gas-phase insertion pathway from W(CH3)6 + SiF2 to W(SiF2CH3)(CH3)5; ωB97X-D3(BJ) (ωB97X-V for some structures); entropy change from separated reactants to the transition state on the singlet potential energy surface at 298 K and 1 bar -173.1 J/(mol K); ZPVE term in the enthalpy barrier for the singlet channel with respect to infinitely separated reactants 3.4 kJ mol⁻¹
the gas-phase addition WO2Cl2 + HF → WO(OH)Cl2F; ωB97X-D3(BJ); entropy change from separated reactants to the transition state on the singlet potential energy surface at 298 K and 1 bar -144.2 J/(mol K); ZPVE term in the enthalpy barrier for the singlet channel with respect to infinitely separated reactants 0.1 kJ mol⁻¹
SiH2I2 + SiHCl3 → SiH2ISiCl3 + HI (silylation, gas phase); ωB97X-D3(BJ); entropy change from separated reactants to the transition state on the singlet potential energy surface at 298 K and 1 bar -163.9 J/(mol K); ZPVE term in the enthalpy barrier for the singlet channel with respect to infinitely separated reactants -5.0 kJ mol⁻¹
gas-phase protolysis TaH3Cp2 + HCOOH → TaH3(HCOO)Cp + CpH; ωB97X-D3(BJ); entropy change from separated reactants to the transition state on the singlet potential energy surface at 298 K and 1 bar -150.6 J/(mol K); ZPVE term in the enthalpy barrier for the singlet channel with respect to infinitely separated reactants -12.5 kJ mol⁻¹
protonolysis reaction BF2CH3(g) + HF(g) → BF3(g) + CH4(g); ωB97X-D3(BJ); entropy change from separated reactants to the transition state on the singlet potential energy surface at 298 K and 1 bar -157.1 J/(mol K); ZPVE term in the enthalpy barrier for the singlet channel with respect to infinitely separated reactants -0.8 kJ mol⁻¹
protonolysis reaction Nb(CH3O)5(g) + HCl(g) → Nb(CH3O)4Cl(g) + CH3OH(g); ωB97X-D3(BJ); entropy change from separated reactants to the transition state on the singlet potential energy surface at 298 K and 1 bar -151.6 J/(mol K); ZPVE term in the enthalpy barrier for the singlet channel with respect to infinitely separated reactants 8.8 kJ mol⁻¹
the gas-phase protolysis MoI4 + H2O2 → Mo(OOH)I3 + HI; ωB97X-D3(BJ); activation entropy ΔS‡ at 298 K and 1 bar (triplet pathway, relative to isolated reactants) -161.2 J/(mol K); zero-point vibrational energy (ZPVE) contribution to the enthalpy of activation from the isolated reactants on the triplet surface -9.6 kJ mol⁻¹
gas-phase ligand-exchange reaction In(C2H5)F2 + Zn(C2H5)2 → In(C2H5)2F + Zn(C2H5)F; ωB97X-D3(BJ); entropy change from separated reactants to the transition state on the singlet potential energy surface at 298 K and 1 bar -197.7 J/(mol K); ZPVE term in the enthalpy barrier for the singlet channel with respect to infinitely separated reactants 3.3 kJ mol⁻¹
gas-phase protolysis Cu(dmap)2 + CH3OH → Cu(CH3O)(dmap) + Hdmap, Hdmap: 1-dimethylamino-2-propanol, dmap: 1-dimethylamino-2-propoxide; ωB97X-D3(BJ); entropy of the doublet transition state relative to the separated reactants at 298 K and 1 bar -176.8 J/(mol K); change in zero-point energy on going from the free reactants to the doublet transition state -1.2 kJ mol⁻¹
vapor-phase exchange reaction of Ta(CH3)3Cl2 with SiH3N(CH3)2 yielding Ta(N(CH3)2)(CH3)3Cl and SiH3Cl; ωB97X-D3(BJ); entropy change from separated reactants to the transition state on the singlet potential energy surface at 298 K and 1 bar -220.9 J/(mol K); ZPVE term in the enthalpy barrier for the singlet channel with respect to infinitely separated reactants 12.5 kJ mol⁻¹
homogeneous gas reaction YCl3 + SiCl3 → YCl2 + SiCl4 (abstraction route); ωB97X-D3(BJ); entropy of the doublet transition state relative to the separated reactants at 298 K and 1 bar -178.9 J/(mol K); change in zero-point energy on going from the free reactants to the doublet transition state 1.7 kJ mol⁻¹
protonolysis reaction NiCl2(g) + HBr(g) → NiBrCl(g) + HCl(g); ωB97X-D3(BJ); activation entropy ΔS‡ at 298 K and 1 bar (triplet pathway, relative to isolated reactants) -115.4 J/(mol K); zero-point vibrational energy (ZPVE) contribution to the enthalpy of activation from the isolated reactants on the triplet surface -3.1 kJ mol⁻¹
H + RuH2(PF3)4 → H2 + RuH(PF3)4 (abstraction, gas phase); ωB97X-D3(BJ); entropy of the doublet transition state relative to the separated reactants at 298 K and 1 bar -83.6 J/(mol K); change in zero-point energy on going from the free reactants to the doublet transition state -0.1 kJ mol⁻¹
protonolysis reaction Al(C2H5)2F(g) + HF(g) → Al(C2H5)F2(g) + C2H6(g); ωB97X-D3(BJ); entropy change from separated reactants to the transition state on the singlet potential energy surface at 298 K and 1 bar -150.4 J/(mol K); ZPVE term in the enthalpy barrier for the singlet channel with respect to infinitely separated reactants 4.3 kJ mol⁻¹
the gas-phase protolysis Ti(CH3)2Cp2 + HCOOH → Ti(HCOO)(CH3)2Cp + CpH; ωB97X-D3(BJ); entropy change from separated reactants to the transition state on the singlet potential energy surface at 298 K and 1 bar -165.1 J/(mol K); ZPVE term in the enthalpy barrier for the singlet channel with respect to infinitely separated reactants -14.6 kJ mol⁻¹
the gas-phase protolysis SnH3Cl + H2 → SnH4 + HCl; ωB97X-D3(BJ); entropy change from separated reactants to the transition state on the singlet potential energy surface at 298 K and 1 bar -102.9 J/(mol K); ZPVE term in the enthalpy barrier for the singlet channel with respect to infinitely separated reactants 7.4 kJ mol⁻¹
gas-phase reaction Hf(CH3O)(MeCp)2(CH3) + SiH3OSiOSiH3 → Hf(Si(CH3)(OSiH3)2)(CH3O)(MeCp)2, second reactant: a molecular model of a twofold Si, which is a silylene; surface modeled: silica; ωB97X-D3(BJ); entropy change from separated reactants to the transition state on the singlet potential energy surface at 298 K and 1 bar -211.5 J/(mol K); ZPVE term in the enthalpy barrier for the singlet channel with respect to infinitely separated reactants 5.2 kJ mol⁻¹
the gas-phase protolysis MoBr4 + H2O2 → Mo(OOH)Br3 + HBr; ωB97X-D3(BJ); activation entropy ΔS‡ at 298 K and 1 bar (triplet pathway, relative to isolated reactants) -162.6 J/(mol K); zero-point vibrational energy (ZPVE) contribution to the enthalpy of activation from the isolated reactants on the triplet surface -7.7 kJ mol⁻¹
oxidative addition reaction RhH(CO)3 + Si2H6 → RhH(SiH3)2(CO)3 in the gas phase; ωB97X-D3(BJ); entropy change from separated reactants to the transition state on the singlet potential energy surface at 298 K and 1 bar -157.2 J/(mol K); ZPVE term in the enthalpy barrier for the singlet channel with respect to infinitely separated reactants 6.2 kJ mol⁻¹
gas-phase exchange SiH2(CH3)(N(CH3)2) + BH3 = SiH3N(CH3)2 + BH2CH3; ωB97X-D3(BJ); entropy change from separated reactants to the transition state on the singlet potential energy surface at 298 K and 1 bar -166.5 J/(mol K); ZPVE term in the enthalpy barrier for the singlet channel with respect to infinitely separated reactants 16.6 kJ mol⁻¹
gas-phase ligand-exchange reaction InCl3 + SiH(CH3)3 → InHCl2 + SiCl(CH3)3; ωB97X-D3(BJ); entropy change from separated reactants to the transition state on the singlet potential energy surface at 298 K and 1 bar -163.7 J/(mol K); ZPVE term in the enthalpy barrier for the singlet channel with respect to infinitely separated reactants 1.2 kJ mol⁻¹
protonolysis reaction SiH2I2(g) + (CH3)2NNH2(g) → SiH2INHN(CH3)2(g) + HI(g); ωB97X-D3(BJ); entropy change from separated reactants to the transition state on the singlet potential energy surface at 298 K and 1 bar -172.8 J/(mol K); ZPVE term in the enthalpy barrier for the singlet channel with respect to infinitely separated reactants -10.8 kJ mol⁻¹
bimolecular gas-phase addition step HI + MoOCl3 → Mo(OH)Cl3I; ωB97X-D3(BJ); entropy of the doublet transition state relative to the separated reactants at 298 K and 1 bar -159.5 J/(mol K); change in zero-point energy on going from the free reactants to the doublet transition state -0.7 kJ mol⁻¹
CrO2Cl2 + Si2Cl6 → CrO2(SiCl3)Cl + SiCl4 (silylation, gas phase); ωB97X-D3(BJ); entropy change from separated reactants to the transition state on the singlet potential energy surface at 298 K and 1 bar -190.4 J/(mol K); ZPVE term in the enthalpy barrier for the singlet channel with respect to infinitely separated reactants 1.6 kJ mol⁻¹
protonolysis reaction In(CH3)3(g) + CH3SH(g) → In(CH3S)(CH3)2(g) + CH4(g); ωB97X-D3(BJ); entropy change from separated reactants to the transition state on the singlet potential energy surface at 298 K and 1 bar -170.6 J/(mol K); ZPVE term in the enthalpy barrier for the singlet channel with respect to infinitely separated reactants -0.4 kJ mol⁻¹
the gas-phase abstraction Rh(EtCp)(chd) + CH3 → Rh(cyclo[C(CH2CH2)CHCHCHCH])(chd) + CH4, chd: 1,3-cyclohexadiene; ωB97X-D3(BJ); entropy of the doublet transition state relative to the separated reactants at 298 K and 1 bar -143.8 J/(mol K); change in zero-point energy on going from the free reactants to the doublet transition state -3.0 kJ mol⁻¹
the gas-phase silylation Al(CH3)2Cl + Si2Cl6 → Al(SiCl3)(CH3)Cl + SiCl3CH3; ωB97X-D3(BJ); entropy change from separated reactants to the transition state on the singlet potential energy surface at 298 K and 1 bar -212.5 J/(mol K); ZPVE term in the enthalpy barrier for the singlet channel with respect to infinitely separated reactants 7.3 kJ mol⁻¹
the gas-phase protolysis SiH(N(CH3)2)3 + HCOOH → Si(N(CH3)2)3(OCHO) + H2; ωB97X-D3(BJ); entropy change from separated reactants to the transition state on the singlet potential energy surface at 298 K and 1 bar -191.0 J/(mol K); ZPVE term in the enthalpy barrier for the singlet channel with respect to infinitely separated reactants 1.0 kJ mol⁻¹
gas-phase reaction of Rh(hfac)(CO)2 with SiH2Cl2 to give Rh(SiH2Cl)(hfac)Cl(CO)2, hfac: hexafluoroacetylacetonate; ωB97X-D3(BJ); entropy change from separated reactants to the transition state on the singlet potential energy surface at 298 K and 1 bar -179.8 J/(mol K); ZPVE term in the enthalpy barrier for the singlet channel with respect to infinitely separated reactants 1.2 kJ mol⁻¹
the gas-phase ligand exchange WOF4 + GeH4 → WH(O)F3 + GeH3F; ωB97X-D3(BJ); entropy change from separated reactants to the transition state on the singlet potential energy surface at 298 K and 1 bar -140.3 J/(mol K); ZPVE term in the enthalpy barrier for the singlet channel with respect to infinitely separated reactants 6.6 kJ mol⁻¹
protolysis reaction ZrCl4(g) + (CH3)2NNH2(g) → Zr(CH3N(CH3)NH)Cl3(g) + HCl(g); ωB97X-D3(BJ); entropy change from separated reactants to the transition state on the singlet potential energy surface at 298 K and 1 bar -171.4 J/(mol K); ZPVE term in the enthalpy barrier for the singlet channel with respect to infinitely separated reactants -8.0 kJ mol⁻¹
gas-phase ligand-exchange reaction GeH2Cl2 + AlH3 → GeH3Cl + AlH2Cl; ωB97X-D3(BJ); entropy change from separated reactants to the transition state on the singlet potential energy surface at 298 K and 1 bar -143.7 J/(mol K); ZPVE term in the enthalpy barrier for the singlet channel with respect to infinitely separated reactants 10.2 kJ mol⁻¹